Formula & Space group & Functional & γ_surf [J/m2] \\
\hline
Zr3Ta2BeGa3(11-20) slab & P63/mcm, hexagonal & PBEsol & 2.2 \\
AgIn23Sb8S48(101) slab & Pm, monoclinic & r2SCAN & 0.2 \\